Lanthanum on the silicon site in 4H-silicon carbide (space group P63mc) (4H, k-site Si, charge 0, 1 unpaired electron, 1E20 cm^-3, 300 K, relaxation-time approx.) was studied in PBEsol (partly with r2SCAN force constants) + T-matrix and Boltzmann transport (remark: the same calculation in r2SCAN missed its lab check; leaves out scattering by the defect's spin or reorientation; from a small supercell, whose images affect the defect strongly; the force constants are rough; sensitive to a small gap between the defect's levels), where its phonon frequency (below which 50% of the heat is carried) equals 6.0 THz and its phonon mean free path (below which 50% of the heat is carried) equals 89 nm.
Arsenic on the oxygen site in bixbyite indium oxide (BTE-RTA, T = 300 K, n_def = 1 × 10^20 cm^-3, charge q = +3, As relaxed into a vacancy–As_i-like complex, phonon–electron scattering omitted) was studied in PBEsol (partly with r2SCAN force constants) + T-matrix and Boltzmann transport (remark: the same calculation in r2SCAN missed its lab check on dopants that give free carriers; the defect's scattering is probably a little low), where its phonon frequency (below which 50% of the heat is carried) equals 1.1 THz and its phonon mean free path (below which 50% of the heat is carried) equals 110 nm.
A nickel interstitial defect in β-gallium oxide (defect charge +2, spin moment 2 μ_B, concentration 1·10²⁰ cm⁻³, RTA solution at T = 300 K, neglecting scattering by free electrons and holes) was studied in r2SCAN + T-matrix and Boltzmann transport (remark: this method missed its lab check on dopants that give free carriers; the defect's scattering is probably a little low; leaves out scattering by the defect's spin or reorientation), where its phonon frequency (below which 50% of the heat is carried) equals 1.9 THz and its phonon mean free path (below which 50% of the heat is carried) equals 98 nm.
Pb on Zn's site in ZnInGaO4 (space group R3m) (ordered model, charge +2, no free-carrier scattering, 1e20 defects/cm³, 300 K, relaxation-time approximation) was studied in PBEsol (partly with r2SCAN force constants) + T-matrix and Boltzmann transport (remark: the same calculation in r2SCAN missed its lab check on dopants that give free carriers; the defect's scattering is probably a little low; the real, disordered material conducts heat much less well), where its phonon frequency (below which 50% of the heat is carried) equals 1.2 THz and its phonon mean free path (below which 50% of the heat is carried) equals 210 nm.
Within HSE06 (partly with r2SCAN force constants) + T-matrix and Boltzmann transport, hydrogen on the phosphorus site in cubic boron phosphide (q = -1, spin 1/2, with off-center relaxation of H, defects at 1×10²⁶ m⁻³, 300 K, single-mode relaxation-time approximation, phonon-electron scattering omitted) (remark: the same calculation in r2SCAN missed its lab check on dopants that give free carriers; leaves out scattering by the defect's spin or reorientation; from a small supercell, whose images affect the defect strongly) is found to have a phonon frequency (below which 50% of the heat is carried) of 3.2 THz and a phonon mean free path (below which 50% of the heat is carried) of 750 nm.
Within HSE06 (partly with r2SCAN force constants) + T-matrix and Boltzmann transport, an aluminum interstitial defect in rock-salt magnesium oxide (q = +1, defect density 1×10²⁰ cm⁻³, RTA at 300 K, without phonon-carrier scattering) (remark: the same calculation in r2SCAN missed its lab check on dopants that give free carriers; the defect's scattering is probably a little low) is found to have a phonon frequency (below which 50% of the heat is carried) of 5.3 THz and a phonon mean free path (below which 50% of the heat is carried) of 19 nm.
Within r2SCAN + T-matrix and Boltzmann transport, Gd on C's site in C (space group Fd-3m) (neutral, 1 unpaired electron, 1e20 defects/cm³, 300 K, relaxation-time approximation) (remark: this method missed its lab check; leaves out scattering by the defect's spin or reorientation; the force constants are rough; its structure depends on the supercell's size) is found to have a phonon frequency (below which 50% of the heat is carried) of 14 THz and a phonon mean free path (below which 50% of the heat is carried) of 78 nm.
Hafnium on the silicon site in β-silicon nitride (q = -2, defect density 1×10²⁰ cm⁻³, RTA at 300 K, without phonon-carrier scattering) was studied in HSE06 (partly with r2SCAN force constants) + T-matrix and Boltzmann transport (remark: the same calculation in r2SCAN missed its lab check on dopants that give free carriers; the defect's scattering is probably a little low; this method makes the pure crystal's conductivity far too high), where its phonon frequency (below which 50% of the heat is carried) equals 2.6 THz and its phonon mean free path (below which 50% of the heat is carried) equals 77 nm.
Iron on the zirconium site in monoclinic zirconia (space group P21/c) (defect charge -1, spin moment 5 μ_B, concentration 1·10²⁰ cm⁻³, RTA solution at T = 300 K, neglecting scattering by free electrons and holes) was studied in PBEsol (partly with r2SCAN force constants) + T-matrix and Boltzmann transport (remark: the same calculation in r2SCAN missed its lab check on dopants that give free carriers; the defect's scattering is probably a little low; leaves out scattering by the defect's spin or reorientation; the host's anharmonic force constants fit less well than usual), where its phonon frequency (below which 50% of the heat is carried) equals 2.7 THz and its phonon mean free path (below which 50% of the heat is carried) equals 20 nm.
Within HSE06 (partly with r2SCAN force constants) + T-matrix and Boltzmann transport, magnesium on the silicon site in zinc-blende Ge0.5Si0.5 (space group F-43m) (BTE-RTA, 300 K, ordered host, q = 0, spin moment 2 μ_B per defect, n_def = 1 × 10²⁰ cm⁻³) (remark: the same calculation in r2SCAN missed its lab check; leaves out scattering by the defect's spin or reorientation; the change in the bonds probably reaches beyond the atoms calculated; rough, as its electronic state depends on the k-points; the real, disordered material conducts heat much less well) is found to have a phonon frequency (below which 50% of the heat is carried) of 1.3 THz and a phonon mean free path (below which 50% of the heat is carried) of 870 nm.
Within PBEsol (partly with r2SCAN force constants) + T-matrix and Boltzmann transport, vanadium on the indium site in w-indium nitride (q = +2, defect density 1×10²⁰ cm⁻³, RTA at 300 K, without phonon-carrier scattering) (remark: the same calculation in r2SCAN missed its lab check on dopants that give free carriers; the defect's scattering is probably a little low; the change in the bonds probably reaches beyond the atoms calculated; from a small supercell, whose images affect the defect strongly; the host's gap nearly or wholly closes in this functional) is found to have a phonon frequency (below which 50% of the heat is carried) of 1.5 THz and a phonon mean free path (below which 50% of the heat is carried) of 460 nm.
Interstitial N in diamond cubic Si (space group Fd-3m) (charge -1, no free-carrier scattering, 1e20 defects/cm³, 300 K, relaxation-time approximation) was studied in r2SCAN + T-matrix and Boltzmann transport (remark: this method missed its lab check on dopants that give free carriers; rough, as an atom is too loosely held to be harmonic; its structure depends on the supercell's size), where its phonon frequency (below which 50% of the heat is carried) equals 1.9 THz and its phonon mean free path (below which 50% of the heat is carried) equals 1100 nm.